First-principles data

Task: estimate the HSE06 result for a sheet of Sb6STe8 (remark: doubtful).
Answer: conduction band minimum below the vacuum level 4.40 eV

Task: estimate the optB86b-vdW result for a nanosheet of monoclinic AsP in P21/m, #11 (2 layers).
Answer: conduction band minimum below the vacuum level 4.45 eV

Task: estimate the r2SCAN+SOC result for S-site Te in a sheet of InGeS3 (16.7% Te) (remark: doubtful).
Answer: conduction band minimum below the vacuum level 4.56 eV

Task: estimate the r2SCAN+SOC result for a monoclinic CsC2N5(001) slab in C2/c, #15 (9.0 Å film).
Answer: conduction band minimum below the vacuum level 1.99 eV